W2MoCo2Si4 in P3m1, trigonal | r2SCAN | bulk modulus B 199 GPa
Cr2FeN in P63/mmc, hexagonal | PBEsol | bulk modulus B 301 GPa
GeF4 in I-43m, cubic | rev-vdW-DF2 | bulk modulus B 10 GPa
Mn5Fe in Amm2 | SevenNet-0 (machine-learned potential) | bulk modulus B 259 GPa